As3IrSi3 (space group Cm, No. 8) by DFT (r2SCAN) => magnetic moment per atom 0.0 Bohr magnetons per atom
Ba2BeUO6 (space group Fm-3m) by r²SCAN+U => magnetic moment per atom 0.0 Bohr magnetons per atom
Li3Lu3O12Te2 (space group R3, No. 146) by hybrid DFT (HSE06) => magnetic moment per atom 0.0 Bohr magnetons per atom
Cl3NbS (space group P2/c, No. 13) by r²SCAN+rVV10 => magnetic moment per atom 0.0 Bohr magnetons per atom
Hf5Ni4Os6Ti5 (space group Pmm2, No. 25) by DFT (r2SCAN) => magnetic moment per atom 0.0 Bohr magnetons per atom
SCl4 (space group C2/m) by r²SCAN+D4 => magnetic moment per atom 0.0 Bohr magnetons per atom
La4NiPbSb3 (space group Immm, No. 71) by DFT (r2SCAN) => magnetic moment per atom 0.0 Bohr magnetons per atom
FeKMnP2 (space group P4_2/mmc, No. 131) by r²SCAN+rVV10 => magnetic moment per atom 0.0 Bohr magnetons per atom
AgRbTe3Th (space group Cmcm, No. 63) by DFT (PBE) => magnetic moment per atom 0.0 Bohr magnetons per atom
AgHgSeTeTl (space group Pnma, No. 62) by DFT (r2SCAN) => magnetic moment per atom 0.0 Bohr magnetons per atom
F6Ga3NaO2 (space group P-3m1, No. 164) by r²SCAN0 => magnetic moment per atom 0.0 Bohr magnetons per atom
Gd4KN3O2 (space group R-3m, No. 166) by DFT (r2SCAN) (remark: the magnetic order is undecided) => magnetic moment per atom 2.8 Bohr magnetons per atom
Cl5Cs2NbSe (space group I4mm, No. 107) by hybrid DFT (HSE06) => magnetic moment per atom 0.0 Bohr magnetons per atom
Cl3TlV (space group P6_3/mmc, No. 194) by r²SCAN+U+rVV10 => magnetic moment per atom 0.0 Bohr magnetons per atom
ClPrSe (space group Pnma, No. 62) by DFT (PBE) (remark: 4f moments left out) => magnetic moment per atom 0.0 Bohr magnetons per atom
BiLiS2 (space group R-3m, No. 166) by hybrid DFT (HSE06) => magnetic moment per atom 0.0 Bohr magnetons per atom
AuBaLaSn (space group F-43m, No. 216) by DFT (PBE) => magnetic moment per atom 0.0 Bohr magnetons per atom
BeNi2PSi2 (space group R3m, No. 160) by DFT (r2SCAN) => magnetic moment per atom 0.0 Bohr magnetons per atom
Ac3SbSe3 (space group R3c) by r²SCAN+rVV10 => magnetic moment per atom 0.0 Bohr magnetons per atom
Fe4O6Y (space group R-3m, No. 166) by r²SCAN+U => magnetic moment per atom 0.0 Bohr magnetons per atom
Au4BrK5Se8 (space group P4/m, No. 83) by DFT (r2SCAN) => magnetic moment per atom 0.0 Bohr magnetons per atom
Cs2Se7Sn3 (space group P1, No. 1) by r²SCAN+rVV10 => magnetic moment per atom 0.0 Bohr magnetons per atom
sodium orthoborate (Na3BO3) (space group P2_1/c, No. 14) by DFT (r2SCAN) => magnetic moment per atom 0.0 Bohr magnetons per atom
Ir3NiSi2 (space group P-3m1, No. 164) by DFT (r2SCAN) => magnetic moment per atom 0.1 Bohr magnetons per atom